DFT results

## a-InGaZnO4 obtained at a quenching rate of 3 K ps⁻¹, Zn atom (bonded to 5 O; 2.39 Å from the defect) at interstitial H (charge +1; as a hydroxyl; nearest metals Zn at 2.4 Å, Zn at 2.5 Å, In at 2.7 Å, Ga at 2.7 Å and Zn at 2.8 Å)
r²SCAN results
remark: not checked against measurements; a learned potential made the glass; includes a lasting rearrangement of the glass; without the cell's charged background, about 0.2 eV higher per unit of positive charge; with the core hole its sign may differ
initial-state Zn 1s binding-energy shift (relative to its element's mean in the defect-free film): 0.08 eV
initial-state Zn 1s binding-energy shift (relative to the same atom without the defect): 0.10 eV

## pristine Ru(0001), C atom (bonded to H, 2 C and Ru; one of 5 alike) of intact adsorbed Ru(EtCp)2, adsorbed at a surface density of 0.99 × 10¹⁴ per cm²
RPBE ΔSCF on r2SCAN+rVV10 geometries results
remark: its lab check passed, but had no case like this; at best metastable, as a reacted form is lower; the hole is probably overscreened in this small cell; a charge-transfer final state, so the main line may lie higher
core-level C 1s binding energy (from the Fermi level, calibrated to one measured line): 285.22 eV